Calculated properties

* V_Ga near the interface of HfO2 with the (0001) face of GaN, 6.1-Å depth in GaN relative to interface 1, (0001) (Ga-polar) GaN face adjoining HfO2, bonded to 4 N atoms: DFT (r2SCAN) (remark: one site in one model; shallow levels aren't counted; the defect moves or rebonds away from this site) thermodynamically stable charge state for EF at the GaN valence band maximum 3 e, q(EF = E_CBM), GaN -3 e
* SiH3CH3(ads) on NbSi2(10-12) (Si-term., 7.8 CH3O/nm² preadsorbed), cell cross-section 1.53 nm^2: optB88-vdW//rev-vdW-DF2 (remark: the same calculation in rev-vdW-DF2 missed its lab check on clean surfaces; the surface itself rearranges; an adsorbed state may be short-lived; it binds differently on the clean surface) change in adsorption energy relative to the clean surface (positive = weaker binding) 0.36 eV
* atomic N adsorbed on GaN(0001), with H on three in four of the top Ga atoms, coverage 0.95 per nm²: r2SCAN+rVV10 (remark: not checked against measurements; the slab has an unscreened polarization field; at best metastable, as a reacted form is lower in r2SCAN+rVV10; a bond of the surface opens) adsorption energy (negative if bound) -1.43 eV, adsorption energy with respect to 1/2 N2(g) 3.37 eV
* the reaction Al(N(CH3)2)(hfac)* → Al(N(CH3)2)* + hfac* on Al/Cu-terminated θ-CuAl2(101), hfac: hexafluoroacetylacetonate: harmonic transition-state theory on optB88-vdW//rev-vdW-DF2 (remark: the same calculation in rev-vdW-DF2 missed its lab check on barriers; the surface itself rearranges; a much lower path may exist; DFT didn't follow the whole path) log10(k1/s⁻¹), forward step, T = 200 °C -3.6, log10(k1/s⁻¹), forward step, T = 300 °C -0.4, log10(k1/s⁻¹), forward step, T = 400 °C 1.8, base-10 logarithm of the per-site reverse rate constant in s⁻¹ at 300 °C and unit coverages 9.9
* O-site N near the a-HfO2/a-InGa3Zn2O8 interface, a-InGa3Zn2O8 side, 0.1 Å from interface 1, local coordination 2 Hf + 1 In: hybrid DFT (HSE06) (remark: one site in one model; one charge is only metastable; the glass itself may hold the carrier; includes a wider rearrangement of the stack; not converged with the cell's size; its depth differs with its charge; this method missed its lab check; includes rebonding) mass-weighted distortion ΔQ (+1/0) 47.2 amu^½ Å
* monoclinic zirconium oxide (No. 14), substitutional Au on the Zr site (AuZr), charge -2, spin 1/2, about C1 symmetry, nucleus: Zr with 7 O at 2.07 to 2.30 Å, 3.05 Å from the atom with the most spin: r2SCAN on HSE06 geometries (remark: hardly checked against measurements for such a metal; the isotropic part is numerically unsure by about 3 MHz; the isotropic part lacks core polarization; in a test radical the isotropic part was over 25% off the all-electron value) isotropic hyperfine parameter a for zirconium-91 3.68 MHz
* amorphous InGaZnO4 with a surface OH density of 6.9 nm⁻², band of the bend of OH bonded to Ga and In (mixed with the bend of OH bonded to Ga; the lower in wavenumber of 2 such; one mode per cell) at the reacting site after the step O-AlCl2* + H2O → O-AlCl(OH)* + HCl (earlier: AlCl3 monomer binds at O-H and loses Cl as HCl), supercell cross-section 1.2 nm²: rev-vdW-DF2 (remark: not checked against measurements; one small patch, and a learned potential made the glass; the product may have lower forms) IR intensity per cell with the field normal to the surface 0.2 km/mol
* isolated Na adatom on Pd(111): transition-state theory on r2SCAN+rVV10 with PBEsol's prefactor (remark: this method missed its lab check on barriers; the slab's magnetism may be an artefact; only a scale, as the barrier is under 3 kT) per-path rate constant for hopping in the lowest-barrier direction at 25 °C 5.9e+11 s⁻¹, per-path rate constant for hopping in the lowest-barrier direction at 100 °C 6.9e+11 s⁻¹, per-path rate constant for hopping in the lowest-barrier direction at 250 °C 8.3e+11 s⁻¹, per-path rate constant for hopping in the lowest-barrier direction at 400 °C 9.1e+11 s⁻¹
* freestanding (101)-oriented Hf0.5Zr0.5O2 thin film 8 cation layers thick, cut from the ferroelectric orthorhombic Pca2_1 phase, P ∥ c, alt. Hf/Zr planes, O swapped for NH on both sides, 3 per side per 37 Å²: one-shot HSE06 on r2SCAN+rVV10 orbitals and geometries (remark: not checked against measurements; it may have no barrier to the lower form; sensitive to the arrangement of H; only metastable; the k-mesh can miss a band edge) ionization energy (IE) of the surface toward which the polarization points 4.35 eV, electron affinity (EA) on the face with positive polarisation charge 0.74 eV, computed energy band gap (counting any surface states) 3.62 eV
* gaseous AsCl2, name: arsenic dichloride: G0W0@ωB97X-D3(BJ)//ωB97X-D3(BJ) (remark: not checked against measurements) ionization energy of occupied level 1, counted from the highest, degenerate levels grouped 8.9 eV, ionization energy of occupied level 2, counted from the highest, degenerate levels grouped 11.4 eV, ionization energy of occupied level 3, counted from the highest, degenerate levels grouped 11.8 eV, ionization energy of occupied level 4, counted from the highest, degenerate levels grouped 12.4 eV, ionization energy of occupied level 5, counted from the highest, degenerate levels grouped 12.8 eV, ionization energy of occupied level 6, counted from the highest, degenerate levels grouped 13.5 eV
* a-InZnO (In:Zn = 1:1), O atom (bonded to 4 In; 3.40 Å from the defect) at interstitial H (charge +1; as a hydroxyl; nearest metals In at 2.6 Å, In at 2.7 Å, In at 2.7 Å, In at 2.8 Å and In at 2.9 Å): HSE06 on r2SCAN geometries (remark: such values missed their lab check; a learned potential made the glass) C_Q(¹⁷O) 3.00 MHz
* α-cristobalite SiO2(101) with 4.9 F per nm², then modified (O replaced by 2 F: 3.7 per nm²), recoil ejection of OSiF3 from the surface, OSiF3 launched as a whole with 13.1 eV along the outward normal, its O having 1 bond to surface Si and lying 2.54 Å below the outermost atom, 1.63 nm² surface cell, T = 0 K, single trajectory: r2SCAN molecular dynamics vertical displacement of OSiF3 at 134.38 fs 3.50 angstrom
* added Bi atom in a-Ru37Ta37N26, initial guess: largest voids, structure relaxed, mean across sites: DFT (r2SCAN) (remark: not checked against measurements; a learned potential made the glass) solution energy with respect to elemental bulk Bi 2.80 eV
* the transition state of the gas-phase protolysis IrF6 + (CH3)2NNH2 → Ir(CH3N(CH3)NH)F5 + HF, quartet path: ωB97X-D3(BJ) Ir-F distance (breaking bond) 2.51 angstrom, bond order (Mayer) of the Ir–F bond undergoing cleavage 0.20, H-N distance (breaking bond) 1.50 angstrom, bond order (Mayer) of the H–N bond undergoing cleavage 0.17, bond-forming Ir···N distance 2.72 angstrom, Mayer bond order of the incipient Ir···N bond 0.23
* zinc-blende SiGe (No. 216), vacancy–P defect pair (VGe–PSi), chemically ordered alloy, total spin moment of 1 μ_B in the 0 charge state and 0 μ_B in the -1 charge state: hybrid DFT (HSE06) (remark: the same atoms are lower as another defect) total mass-weighted distortion ΔQ (0/-1) 5.65 amu^½ Å, maximum atomic displacement between charge states 0 and -1 0.55 angstrom
* α-aluminium oxide (No. 167), Zr–C defect pair (ZrAl–CO), charge 0, spin 1/2, about C1 symmetry, nucleus: Al with 5 O at 1.87 to 2.05 Å and 1 C at 1.92 Å, 1.92 Å from the atom with the most spin: r2SCAN on HSE06 geometries (remark: the isotropic part lacks core polarization) isotropic component of the aluminum-27 hyperfine interaction -37.3 MHz, b(²⁷Al) = (A∥ − A_iso)/2 0.57 MHz